Calculations on the Sc-Nb-Ru compound ScNbRu2 [Fm-3m, cubic] with PBE (remark: doubtful: it includes the strain energy of another functional's geometry) yield a formation energy of -0.51 eV per atom. Calculations on Cu4O2SeS [P2, monoclinic] (1 + 1 superlattice) with PBEsol yield a formation energy of -0.32 eV per atom.